We ran r²SCAN+rVV10 on MgHg4Te5 (space group I-4m2) and found that its ρ_calc is 7.06 g/cc, its E_hull (compound itself excluded from the hull) is 7 meV/atom and its cohesion energy is 2.06 eV/atom.